Calculated properties

Ni2InO4 (I41/amd), S substituting for O, 1 in 16 | DFT-PBEsol | N(E) within ~0.4 eV of E<sub>F</sub> 0.420 states/eV per atom | spin polarisation of the electronic states near the Fermi level 64.30 % | total spin moment per cell 11.79 μ_B | largest local magnetic moment (spin contribution) 1.426 μ_B
Al<sub>6</sub>P<sub>5</sub>As (C222, #21), Cd dopant on an Al site (CdAl) (next to 1 As and 3 P), 1 in 24 | DFT-HSE06 (remark: doubtful: it includes the strain energy of another functional's geometry) | substitutional energy 2.5 eV